[r2SCAN] NaSr6NiTi2O12 (space group R32) (remark: the magnetic order is undecided): max. atomic moment = 1.87 μB, net magnetization = 0.12 T, FM stabilisation energy against the most favourable competing order = -0.5 meV per magnetic atom
[r²SCAN+U] TiV2O6 (space group Pmn2_1) (remark: the magnetic order is undecided): max. atomic moment = 0.83 μB, net magnetization = 0.26 T, FM stabilisation energy against the most favourable competing order = 0.0 meV per magnetic atom
[r2SCAN] Ti3CrC4 (space group I4/mmm): max. atomic moment = 1.75 μB, net magnetization = 0.00 T, magnitude of the spin polarization at the Fermi level = 0.00 %, FM stabilisation energy against the most favourable competing order = -75 meV per magnetic atom
[r²SCAN+U] MgFe4O5 (space group P-1): max. atomic moment = 3.42 μB, FM stabilisation energy against the most favourable competing order = -36 meV per magnetic atom